Computed values

r2SCAN predicts that Sr₂Cu₄Ga₃Sn (P4̄m2) has a CIELAB lightness L* of 86, a CIE 1976 a* coordinate of 1, a CIE 1976 b* coordinate of 8 and a C* (CIELAB color) of 8.
r2SCAN predicts that La₂MgIr₂Al (Ibam) has a CIELAB lightness L* of 76, a CIE 1976 a* coordinate of 3, a CIE 1976 b* coordinate of -4 and a C* (CIELAB color) of 5.
r2SCAN predicts that SrPd₂SnAs (P4/nmm) has a CIELAB lightness L* of 79, a CIE 1976 a* coordinate of 1, a CIE 1976 b* coordinate of 18 and a C* (CIELAB color) of 18.
r2SCAN gives Mg₄Ir₂InSi (P6̄m2) a CIELAB lightness L* of 76, a CIE 1976 a* coordinate of 6, a CIE 1976 b* coordinate of 7 and a C* (CIELAB color) of 10.
r2SCAN gives ScRuIn2 (Cmcm) a CIELAB lightness L* of 78, a CIE 1976 a* coordinate of -1, a CIE 1976 b* coordinate of -1 and a C* (CIELAB color) of 1.
r2SCAN gives PdAg₂Bi (F4̄3m) a CIELAB lightness L* of 80, a CIE 1976 a* coordinate of 1, a CIE 1976 b* coordinate of 2 and a C* (CIELAB color) of 2.
r2SCAN predicts that SrPdZnSn₂ (P4/nmm) has a CIELAB lightness L* of 73, a CIE 1976 a* coordinate of 8, a CIE 1976 b* coordinate of -1 and a C* (CIELAB color) of 8.
r2SCAN+rVV10 gives K₈CaSe₆ (I4̄2m) a CIELAB lightness L* of 40, a CIE 1976 a* coordinate of 24, a CIE 1976 b* coordinate of 4 and a C* (CIELAB color) of 24.
r2SCAN gives PdCuZn₂ (P4/mmm) a CIELAB lightness L* of 85, a CIE 1976 a* coordinate of 3, a CIE 1976 b* coordinate of 28 and a C* (CIELAB color) of 28.
r2SCAN gives Ca₅RhPd₂ (Pbam) a CIELAB lightness L* of 77, a CIE 1976 a* coordinate of 1, a CIE 1976 b* coordinate of 3 and a C* (CIELAB color) of 3.
r2SCAN predicts that LaIrAl₄ (Pmma) has a CIELAB lightness L* of 80, a CIE 1976 a* coordinate of 0.00, a CIE 1976 b* coordinate of 1 and a C* (CIELAB color) of 1.
r2SCAN gives NbAu₃Zn₂ (P4/mmm) a CIELAB lightness L* of 78, a CIE 1976 a* coordinate of 3, a CIE 1976 b* coordinate of 1 and a C* (CIELAB color) of 3.